According to r2SCAN+D3(BJ), AsS2 (P-3m1, no. 164) has an average volume per atom of 19.8 Å^3/atom.
According to PET-OMat-S (machine-learned potential), Cd3HgSe4 (Amm2, no. 38) has an average volume per atom of 30.1 Å^3/atom.
At the DFT (PBEsol) level, BaRhPd2Ga4 (R-3m) shows an average volume per atom of 18.8 Å^3/atom.
At the MACE-MPA-0 (machine-learned potential) level, BaGa4O7 (P63/m, no. 176) shows an average volume per atom of 13.3 Å^3/atom.
According to DFT (PBEsol), BaCaCdAsBi (Cmc21, no. 36) has an average volume per atom of 30.6 Å^3/atom.
According to DFT (PBEsol), Na2Sc2TiSn3O12 (R3, no. 146) has an average volume per atom of 11.8 Å^3/atom.
According to DFT (r2SCAN), V8O (P42/mnm, no. 136) has an average volume per atom of 12.4 Å^3/atom.
At the DFT (LDA) level, Ga2SeSTe (Cc, no. 9) shows an average volume per atom of 25.9 Å^3/atom.
According to SOGGA, In6AlGa3P10 (Pm, no. 6) has an average volume per atom of 23.0 Å^3/atom.
At the DFT (r2SCAN) level, La2WN4 (Fddd, no. 70) shows an average volume per atom of 17.1 Å^3/atom.
At the hybrid DFT (HSE06) level, Li2MgZnN2 (R3m) shows an average volume per atom of 9.9 Å^3/atom.
According to r2SCAN+D3(BJ), TaNbSn3S7Se3 (Cm) has an average volume per atom of 23.7 Å^3/atom.
According to DFT (PBEsol), Ta4CoIr5Al6 (I-42m) has an average volume per atom of 14.7 Å^3/atom.
According to BEEF-vdW, MoNi6Zn (P4/mmm) has an average volume per atom of 11.8 Å^3/atom.
According to DFT (r2SCAN), Co2CdSi (Cmmm) has an average volume per atom of 12.3 Å^3/atom.
At the hybrid DFT (HSE06) level, ScNi4Au (F-43m, no. 216) shows an average volume per atom of 12.9 Å^3/atom.